Compound	Symmetry	System	Theory	Remark	Result	measured
In4Se3S	P3m1	Li_i^{0}, vs. pure elements, 32 atoms/cell	PET-OMat-S+D3(BJ) (machine-learned potential)	-	formation energy E_f -1.2 eV	-
fluorite calcium fluoride	-	(111) surface, 15.7 Å thin film	PET-MAD-S 1.6 (machine-learned potential)	-	surface energy γ 0.5 J/m²	surface energy 0.45 J/m² (single crystal, (111) face, low temperature, cleavage)
RbO	Immm	(100) surface, 8.3 Å thin film	PBEsol	-	surface energy γ 0.4 J/m²	-
alpha-stannous oxide	P4/nmm	-	PBE+D3(BJ)	-	mean density of states in a window of roughly ±0.2 eV centred on E_F 0.037 states/eV per atom	-
SnSe2	Fd-3m	(001) surface, 11.1 Å film	PBEsol+D3(BJ)	-	E_vac − E_VBM 5.5 eV	-
AlGaN2	P-4m2	(100) surface, 11.0 Å thin film	PBE	-	E_vac − E_CBM 3.5 eV	-
La3Mg	-	(111)-cut slab, roughly 12 Å in thickness, outermost La sites occupied by Y	PBE	doubtful	mean density of states in a window of roughly ±0.2 eV centred on E_F 1.656 states/eV per atom	-
β-K2SO4-type barium orthosilicate	-	La_Ba (20-fold site), 1 out of 8	PBEsol+D3	-	total spin moment m_s of the cell 1 μ_B; maximum local spin moment 0.544 μ_B	-
Ba2SrCaSn4O12	I4/mmm	-	SCAN	doubtful: it includes the strain energy of another functional's geometry	heat of formation -2.5 eV atom⁻¹	-
Ga3V3N8	Pm	neutral N vacancy (site 5 of 8), 28-atom cell	PBEsol	-	average outward relaxation of the first-neighbor shell around the defect -0.128 Å; largest host-atom relaxation distance 0.154 Å	-
BaSrZrTiO6	Pmmm	-	rigid-ion Morse (force field)	-	bulk elastic modulus 172 GPa	-
ScInN2	P4/mmm	(110) surface, 9.2 Å thin film	HSE06	doubtful: the step to a band edge, which was taken from another method's bands, may not hold here	calculated band gap 0.8 eV	-
orthorhombic perovskite scandium aluminate	-	(001) surface, 9.8 Å thin film	PBEsol	-	calculated smallest direct gap 3.601 eV	-
TaS2 (tantalum(IV) sulfide)	R-3m	V_S^{0} (site 1 of 2), 24-atom simulation cell, S-rich chemical potentials	MACE-MPA-0 (machine-learned potential)	doubtful: it includes the strain energy of another functional's geometry	formation energy E_f 2.8 eV	-
Ga3Sc2AlN6	P31m	-	MACE-MPA-0 (machine-learned potential)	-	cell volume per atom 12 Å³ per atom	-
IrBr3 (iridium(III) bromide)	C2/m	two-dimensional (2D) nanosheet, 1-layer slab	HSE06@PBE	-	calculated smallest direct gap 3.153 eV	-